Within PBEsol, MgZn2S3 in P3m1 (+0.5% biaxial strain parallel to (0001)) is found to have an energy relative to the unstrained cell of 0.235 meV/atom and a mean in-plane stress, positive in tension of 0.670 GPa.

Within PBEsol, NaIn2I3 in Immm is found to have a volume of 37.5 Å³ per atom.